Calculated properties

According to DFT-PBE, ScBAs2 (space group Cm, #8) has a shortest center-to-vertex distance in the Sc coordination polyhedron of 2.524 angstrom and a first-shell Sc bond distance (max.) of 3.452 angstrom.
According to DFT-PBEsol, ScInSi2O7 (space group C2, #5) has a shortest center-to-vertex distance in the Sc coordination polyhedron of 2.079 angstrom and a first-shell Sc bond distance (max.) of 2.163 angstrom.
At the DFT-PBEsol level, Sc2InN3 (space group C2/m, #12) shows a shortest center-to-vertex distance in the Sc coordination polyhedron of 2.215 angstrom and a first-shell Sc bond distance (max.) of 2.289 angstrom.
At the DFT-PBE level, Sc3AlN4 (space group Pm, #6) shows a shortest center-to-vertex distance in the Sc coordination polyhedron of 2.057 angstrom and a first-shell Sc bond distance (max.) of 2.335 angstrom.
According to DFT-PBE, InScO3 (space group C2/m, #12) has a shortest center-to-vertex distance in the Sc coordination polyhedron of 2.006 angstrom and a first-shell Sc bond distance (max.) of 2.289 angstrom.
At the DFT-PBEsol level, ScGa3O6 (space group Cm, #8) shows a shortest center-to-vertex distance in the Sc coordination polyhedron of 1.974 angstrom and a first-shell Sc bond distance (max.) of 2.325 angstrom.
At the DFT-PBE level, Ge3Sc2Se3Te3 (space group C2/m) shows a shortest center-to-vertex distance in the Sc coordination polyhedron of 2.721 angstrom and a first-shell Sc bond distance (max.) of 3.039 angstrom.
According to DFT-PBEsol, YSc2AlN4 (space group P2/m, #10) has a shortest center-to-vertex distance in the Sc coordination polyhedron of 2.197 angstrom and a first-shell Sc bond distance (max.) of 2.311 angstrom.